Within r²SCAN on HSE06 geometries, the point defect V_{P} in gallium monophosphide (charge 0, spin 1/2, about Cs symmetry, nucleus: P with 4 Ga at 2.35 to 2.39 Å, 4.54 Å from the atom with the most spin, mean of 2 alike) (remark: this charge is never the stable one; the isotropic part lacks core polarization) is found to have an isotropic ³¹P hyperfine coupling constant of 64.3 MHz and a b(³¹P) (A∥ = a + 2b) of 9.06 MHz. The point defect Inᵢ in indium monophosphide (charge +2, spin 1/2, about Td symmetry, nucleus: P with 4 In at 2.55 Å, 10.55 Å from the atom with the most spin, mean of 12 alike) was studied in PBEsol on HSE06 geometries (remark: the isotropic part lacks core polarization; in a test radical the isotropic part was over 25% off the all-electron value), where its isotropic ³¹P hyperfine coupling constant equals 8.84 MHz and its b(³¹P) (A∥ = a + 2b) equals 1.06 MHz.